First-principles data

Q: What does HISS give for the (110) surface of TiCoNiZn (F-43m) (8.1 Å film) (remark: doubtful: it includes the strain energy of another functional's geometry)?
A: The specific surface energy is 2.12 J/m².

Task: estimate the GAM result for a (100)-oriented surface of PtBaSi3 (I4mm) (4.4 Å slab) (remark: doubtful: it includes the strain energy of another functional's geometry).
Answer: specific surface energy 0.70 J/m²

Q: What does DFT-r2SCAN give for a (010)-oriented surface of GaRbP (C2/m) (9.9 Å slab)?
A: The specific surface energy is 0.40 J/m².

Task: estimate the HISS result for the (001) surface of Ni5GeAs2 (Immm) (11.2 Å film) (remark: doubtful: it includes the strain energy of another functional's geometry).
Answer: specific surface energy 1.31 J/m²

Q: What does mBEEF give for a (100)-oriented surface of Al2Ni (I4/mmm) (8.0 Å slab) (remark: doubtful: it includes the strain energy of another functional's geometry)?
A: The specific surface energy is 1.65 J/m².

Task: estimate the DFT-r2SCAN result for a (110)-oriented surface of RhMoZr2 (Fm-3m) (4.6 Å slab).
Answer: specific surface energy 2.02 J/m²

Task: estimate the PET-OMat-S (machine-learned potential) result for a (001)-oriented surface of BiNiSe (P213) (6.1 Å slab).
Answer: specific surface energy 0.37 J/m²

Q: What does DFT-r2SCAN give for a (100)-oriented surface of CuAg2Au5 (I4/mmm) (8.0 Å slab)?
A: The specific surface energy is 1.12 J/m².

Task: estimate the optB88-vdW result for the (010) surface of LaCO (C2/m) (7.9 Å film).
Answer: specific surface energy 1.06 J/m²

Task: estimate the DFT (LDA) result for a (10-10)-oriented surface of Al3AuY3Si2 (P-62m) (12.0 Å slab) (remark: doubtful: it includes the strain energy of another functional's geometry).
Answer: specific surface energy 1.33 J/m²

Task: estimate the HSE12 result for a (10-10)-oriented surface of Al2Ga3Y (P-3m1) (15.7 Å slab) (remark: doubtful: it includes the strain energy of another functional's geometry).
Answer: specific surface energy 1.04 J/m²

Task: estimate the HISS result for a (110)-oriented surface of Ga2NP (Pmc21) (9.1 Å slab) (remark: doubtful: it includes the strain energy of another functional's geometry).
Answer: specific surface energy 0.78 J/m²

Task: estimate the DFT-r2SCAN result for a (100)-oriented surface of CoZr3Si2 (Pnma) (10.5 Å slab).
Answer: specific surface energy 1.85 J/m²

Task: estimate the rev-vdW-DF2 result for a (001)-oriented surface of Mo8WNb2 (C2/m) (20.4 Å slab) (remark: doubtful: it includes the strain energy of another functional's geometry).
Answer: specific surface energy 3.44 J/m²

Task: estimate the EAM (force field) result for a (001)-oriented surface of Cu6PdPt5 (P2/m) (19.5 Å slab).
Answer: specific surface energy 2.38 J/m²

Q: What does HSEsol give for the (110) surface of Ba3Mg4La (P4/mmm) (11.7 Å film) (remark: doubtful: it includes the strain energy of another functional's geometry)?
A: The specific surface energy is 0.55 J/m².

Q: What does PET-MAD-S 1.6 (machine-learned potential) give for a (101)-oriented surface of PdS (P42/mmc) (9.1 Å slab)?
A: The specific surface energy is 0.87 J/m².

Q: What does DFT-r2SCAN give for a (11-20)-oriented surface of NiFe3Mn (R3m) (4.8 Å slab) (remark: doubtful: it includes the strain energy of another functional's geometry)?
A: The specific surface energy is 1.60 J/m².

Q: What does DFT-r2SCAN give for a (110)-oriented surface of In2AsSb (I-42d) (8.9 Å slab)?
A: The specific surface energy is 0.49 J/m².

Q: What does DFT-PBEsol give for a (010)-oriented surface of WYO4 (Cmmm) (10.3 Å slab)?
A: The specific surface energy is 0.64 J/m².

Q: What does DFT-PBEsol give for a (100)-oriented surface of Ni5Pt2Co2 (C2/m) (10.2 Å slab)?
A: The specific surface energy is 2.80 J/m².

Q: What does DFT-HSE06 give for a (10-10)-oriented surface of Sn3Pd2RhY3 (P-62m) (19.5 Å slab) (remark: doubtful: it includes the strain energy of another functional's geometry)?
A: The specific surface energy is 1.35 J/m².

Task: estimate the WC result for a (100)-oriented surface of Fe2CaSiP (I4mm) (5.8 Å slab) (remark: doubtful: it includes the strain energy of another functional's geometry).
Answer: specific surface energy 2.07 J/m²

Task: estimate the DFT-r2SCAN result for a (100)-oriented surface of Al3CuPt4 (Fmmm) (7.9 Å slab).
Answer: specific surface energy 1.78 J/m²